{"formula": "B₄N₂PAs", "sg": "#160", "xc": "GGA-PBEsol", "formation energy per atom [eV/atom]": -0.18}
{"formula": "RuSn", "sg": "#198", "xc": "PET-OMAD-S (machine-learned potential)", "formation energy per atom [eV/atom]": -0.07}
{"formula": "HgCdZn₂Te₄", "sg": "#115", "xc": "GGA-PBEsol", "formation energy per atom [eV/atom]": -0.32}
{"formula": "ZrHfRu2", "sg": "P4/mmm", "xc": "HSE", "formation energy per atom [eV/atom]": -0.95}
{"formula": "V₂Ir₃In", "sg": "#123", "xc": "LDA", "remark": "doubtful: it includes the strain energy of another functional's geometry", "formation energy per atom [eV/atom]": -0.36}
{"formula": "CaBe₂PAs", "sg": "#107", "xc": "GGA-PBEsol", "formation energy per atom [eV/atom]": -0.62}
{"formula": "TaPd", "sg": "#123", "xc": "HSE", "remark": "doubtful: it includes the strain energy of another functional's geometry", "formation energy per atom [eV/atom]": -0.35}
{"formula": "Ti3In", "sg": "Pm-3m", "xc": "HSE", "remark": "doubtful: it includes the strain energy of another functional's geometry", "formation energy per atom [eV/atom]": -0.11}
{"formula": "Y₃Bi₅O₄", "sg": "#5", "xc": "GGA-PBEsol", "formation energy per atom [eV/atom]": -1.53}
{"formula": "HfThCl₈", "sg": "#119", "xc": "GGA-PBEsol", "formation energy per atom [eV/atom]": -2.00}
{"formula": "AgRh4Ti5", "sg": "P4/mmm", "xc": "GGA-PBEsol", "formation energy per atom [eV/atom]": -0.58}
{"formula": "ScZnIn₂", "sg": "#123", "xc": "HSE", "formation energy per atom [eV/atom]": -0.38}